{"compound": "a-Al₂O₃ with an OH site density of 7.2 sites/nm²", "system": "reaction SiMe3Cl → SiMe3* + Cl* (SiMe3Cl = chlorotrimethylsilane), cell footprint 1.11 nm²", "method": "rev-vdW-DF2//r2SCAN+rVV10", "remark": "r2SCAN+rVV10 missed its lab check on barriers; one patch of a glass that a learned potential made; the slab has a lower form", "activation energy E_a referenced to the adsorbed state [eV]": 1.11, "transition-state energy relative to the separated reactants [eV]": 0.45}
{"compound": "an isolated pair of neutral Ge and Bi atoms", "system": "lowest electronic state found, relative to the separate atoms", "method": "scalar-relativistic MP2", "remark": "not checked against measurements", "interaction potential at an internuclear distance of 0.8 Å [eV]": 595.5, "interaction potential at an internuclear distance of 0.9 Å [eV]": 364.5, "interaction potential at an internuclear distance of 1 Å [eV]": 225.1}
{"compound": "BN", "space_group": "F4̄3m, #216", "system": "C replacing B (C_{B}), charge 0, spin 1/2, about C3v symmetry, nucleus: B with 4 N at 1.55 to 1.60 Å, 2.56 Å from the atom with the most spin, mean of 6 alike", "method": "r2SCAN on HSE06 geometries", "remark": "this charge is never the stable one", "¹¹B quadrupolar coupling constant C_Q [MHz]": 0.48, "spin-up minus spin-down electron count in the atom's Voronoi cell [electrons]": 0.010}
{"compound": "bcc Nb", "system": "diffusion of Nb-site Si via Nb vacancies, path: the lowest for long-range travel", "method": "DFT-PBEsol", "remark": "an unconfirmed saddle", "migration barrier [eV]": 0.83}
{"compound": "Mg₅Tl₂ intermetallic", "space_group": "Ibam, #72", "system": "geometry optimized at the r²SCAN level, axis convention c < a < b", "method": "r2SCAN + spin-orbit coupling + Boltzmann transport with a constant mean free path", "remark": "the same calculation in r2SCAN missed its lab check", "295 K Hall concentration (unsigned, from the mean Hall coefficient) [×10²² cm⁻³]": 2.86, "Hall mobility per nm of mean free path at 295 K [cm²/Vs]": 1.24}
{"compound": "perovskite AgNbO3", "system": "stress-free, space group P21/c", "method": "r2SCAN+rVV10", "remark": "not checked against measurements", "average bond length at the Ag sites [Å]": 2.596, "length of the shortest bond to any silver atom [Å]": 2.388, "effective number of nearest neighbors around Ag": 8, "maximum silver offset with respect to its site in the ideal structure [Å]": 0.06, "average bond length at the Nb sites [Å]": 1.971, "length of the shortest bond to any niobium atom [Å]": 1.884}
{"compound": "polar Pca2₁ phase of HfO₂ with 6.25 cat.% Ti", "system": "(111) film, -3% biaxial strain, one Hf₃₀Ti₂O₆₄ SQS, lowest-barrier unconstrained switching path found, 32 f.u.", "method": "HSE06 on r2SCAN+rVV10 geometries", "remark": "not checked against measurements; the path passes a structure below both polar states", "transition-state energy for polarization switching, relative to the initial polar state [meV per formula unit]": 18.5}
{"compound": "Ru(0001) (clean surface)", "system": "reaction AlMe3 → AlMe2* + Me* (AlMe3 = trimethylaluminium) at a full inhibitor layer of acetic acid (bound by AcOH → C2H3O2* + ½ H2; 7.6 per nm²), less one molecule per cell,, at a gas pressure of 10 Pa, in a 1.57 nm² simulation cell", "method": "transition-state theory on rev-vdW-DF2//r2SCAN+rVV10", "remark": "not checked against measurements; from a constrained structure, not a true saddle; the product can fall back, so it assumes a further step that takes 1 s; the top may be a constrained point on the way into the layer; with estimated vibrations", "base-10 logarithm of the per-site net rate in s⁻¹ at 150 °C, assuming no competing reactions": 0.6, "base-10 logarithm of the per-site net rate in s⁻¹ at 250 °C, assuming no competing reactions": -1.0, "base-10 logarithm of the per-site net rate in s⁻¹ at 350 °C, assuming no competing reactions": -3.1}
{"compound": "polar Pca2₁ phase of Hf₀.₅Zr₀.₅O₂ with 6.25 cat.% Ge", "system": "(111) film, -1% biaxial strain, one Hf₁₅Zr₁₅Ge₂O₆₄ SQS", "method": "r2SCAN+rVV10", "remark": "not checked against measurements", "ε_r^S (static, mean)": 23.7, "low-frequency dielectric constant along the growth direction at constant strain": 25.5, "average high-frequency dielectric constant ε_∞": 4.85, "clamped static relative permittivity along a (long axis)": 19.1, "clamped static relative permittivity along b": 25.5, "low-frequency dielectric constant along [001], the polar axis, at constant strain": 26.4}
{"compound": "Si-I", "system": "As–vacancy complex (As_{Si}–V_{Si}), spin magnetic moments of 1 and 0 μB in charge states 0 and -1, respectively", "method": "DFT-HSE06", "remark": "the spin is unsure; such barriers missed their lab check, and real ones can be far lower", "classical activation energy for electron capture at charge 0, from the CC diagram [eV]": 0.06, "Marcus activation energy for electron capture by the defect in charge state 0 [eV]": 0.00}
{"compound": "Si0.5Ge0.5(100)-(2×1), with one H on each dimer atom", "system": "reaction Si-H* + Ru(tmm)(CO)3 → Si-Ru(CO)3(tmm·H)* (Ru(tmm)(CO)3 = tricarbonyl(trimethylenemethane)ruthenium), 1.22 nm² cell", "method": "ωB97M-V//r2SCAN+rVV10", "remark": "not checked against measurements; one random arrangement of the alloy", "ΔE, separated reactants → adsorbed products [eV]": -0.97}
{"compound": "HfSe₂(1L)/In₂S₃(1L) stack (polar In₂S₃, α-In₂Se₃ prototype)", "system": "1×1 on 1×1 supercell, polar layer strained to match, polarization pointing away from HfSe₂, which sits on the sixfold-coordinated side", "method": "rev-vdW-DF2", "remark": "not checked against measurements; rough, as the gap is nearly or fully closed", "interlayer BE [meV/Å^2]": 18.92, "perpendicular distance between facing atomic planes of neighbouring layers [Å]": 2.950}
{"compound": "underdense amorphous InGaZnO₄ of density 4.75 g/cm³", "system": "Zn atom (neighbours O at 1.85, 1.90 and 1.94 Å; nearest metal Ga at 2.99 Å; 2.65 Å from the defect) at interstitial H (charge +1; as a hydroxyl; nearest metals Ga at 2.4 Å, Zn at 2.5 Å, Zn at 2.7 Å, Zn at 2.7 Å and Zn at 3.2 Å)", "method": "r2SCAN ΔSCF", "remark": "not checked against measurements; a learned potential made the glass; without the cell's charged background, about 0.2 eV higher per unit of positive charge", "Zn 2p core-level binding energy shift relative to the Zn average in the defect-free film [eV]": 0.91}
{"compound": "monoclinic HfO2", "space_group": "P21/c", "system": "Si on Hf's site, net spin 0 μB at charge 0 and 1 μB at charge -1, in a metastable form at charge 0", "method": "DFT-r2SCAN", "remark": "from an extrapolated curve; such values missed their lab check", "E_rel (q = -1, from the q = 0 geometry) [eV]": 2.27}
{"compound": "gas-phase dissociative ionization e⁻ + SnMe3(CH2SiMe3) → SnMe3 + CH2SiMe3⁺ (rearranged) + 2 e⁻", "method": "PBE0-D3(BJ)//ωB97X-D3(BJ)", "remark": "not checked against measurements", "thermodynamic energy threshold E_thr at 0 K [eV]": 9.32}
{"compound": "reaction Ni(dmap)2(g) → Ni(s) + 2 CH3N(CH3)CH2C(CH3)O(g) + H2(g)", "system": "dmap: 1-dimethylamino-2-propoxide", "method": "ωB97M(2) with measured sublimation enthalpies", "remark": "the same calculation in ωB97M-V missed its lab check", "ΔH_rxn(298 K) [eV]": 1.64}
{"compound": "c-BP", "system": "Y replacing B (Y_{B}), charge q = 0, with off-site relaxation of Y, n_def = 1×10²⁰ cm⁻³", "method": "HSE06 (partly with r2SCAN force constants) + T-matrix and Boltzmann transport", "remark": "the same calculation in r2SCAN missed its lab check; may not be converged in the phonon mesh; from a small supercell, whose images affect the defect strongly", "thermal conductivity (lattice part, 200 K) [W/m-K]": 168, "thermal conductivity (lattice part, 400 K) [W/m-K]": 95.9, "thermal conductivity (lattice part, 600 K) [W/m-K]": 74.7}
{"compound": "interstitial Co atom in amorphous hydrogenated silicon nitride, a-SiN:H, containing 20 at.% H", "system": "charge +2 e, most stable site in each amorphous cell, cell-averaged", "method": "DFT-r2SCAN", "remark": "this method missed its lab check; the glass is a bond-switching model; the guest binds to a flaw of the glass in some cells", "first-neighbour distance of the Co atom [Å]": 1.74}
{"compound": "gas-phase reaction SbH2(NEt2) → SbH2(NHEt) + C2H4", "method": "r2SCAN-D4//PBE0-D3(BJ)", "remark": "not checked against measurements", "298 K reaction enthalpy [kJ mol⁻¹]": 74.8}
{"compound": "polar orthorhombic HfO₂ (space group Pca2_1) with 6.25% of the cations replaced by La and 6.25% by Nb", "system": "fully relaxed, one Hf₂₈La₂Nb₂O₆₄ SQS, lowest unconstrained polarization switching pathway found for 32 f.u.", "method": "DFT-r2SCAN", "remark": "not checked against measurements", "transition-state energy for polarization switching, relative to the initial polar state [meV per formula unit]": 41.0}
{"compound": "TiAl₃ intermetallic", "space_group": "I4/mmm, #139", "system": "decohesion between adjacent (110) planes, D022 structure, cut between atomic planes 1.35 Å apart, with Al outermost on one side and Ti and Al on the other", "method": "PBEsol on rescaled r2SCAN geometries", "remark": "not checked against measurements; may be of another magnetic state", "sum of the unrelaxed surface energies of the two cleavage faces (γ_1 + γ_2) [J/m2]": 4.14, "σ_max of the rigid traction–separation curve (estimated at the r²SCAN peak position) [GPa]": 25.0}
{"compound": "bare Cu₂O(111) surface", "system": "Cl atom (in Cl3Hf; bonded to Hf, and to Cu of the surface; one of 2 alike) of the adsorbed product of the step HfCl4 → HfCl3* + Cl*, coverage = 0.81/nm2", "method": "r2SCAN on r2SCAN+rVV10 geometries", "remark": "another termination may be more stable; the surface is metastable, as it has a lower form; the product may have lower forms; less sure, as electrons probably drifted into a level that the hole pulls down", "Bader atomic charge q(Cl) in the core-hole final state, hole charge counted [e]": 0.03, "increase in the adsorbate's Bader electron population with the core hole (an overestimate of the charge transfer)": 0.30}
{"compound": "β-Ga₂O₃", "system": "C–H complex (C_{O}–Hᵢ), charge +3, at a 3-fold site of O, C1 but nearly Cs symmetry, atom: the defect's H, with 1 C as neighbours", "method": "DFT-r2SCAN", "on-site force constant along the stiffest axis (all other atoms fixed) [eV/Å²]": 32.3, "on-site force constant along the intermediate principal axis (all other atoms fixed) [eV/Å²]": 6.37, "on-site IFC (softest axis, other atoms fixed) [eV/Å²]": 5.83, "ΔZPE (H − D, harmonic approximation) [meV]": 97}
{"compound": "wurtzite OZn", "system": "Ga–vacancy complex (Ga_{Zn}–V_{Zn}), net charge -1 e", "method": "DFT-r2SCAN", "Bader charge on a single O atom at 1.3 Å from the defect centre [e]": -1.26, "Bader charge on a single O atom at 2.1 Å from the defect centre [e]": -1.28, "average net Bader charge of 2 oxygen atoms at a distance of 2.7 Å from the defect centre [e]": -1.24, "average net Bader charge of 4 zinc atoms at a distance of 2.8 Å from the defect centre [e]": 1.27, "average net Bader charge of 2 oxygen atoms at a distance of 3.1 Å from the defect centre [e]": -1.29, "Bader charge on a single O atom at 3.7 Å from the defect centre [e]": -1.25}